First-principles data

Q: What does r²SCAN give for Fe2Ir [I4/mmm]?
A: The atomic volume is 12.9 Å3/atom.

Task: estimate the PBEsol result for Zr4TlC3 [P63/mmc].
Answer: formation energy from the elements -0.84 eV atom⁻¹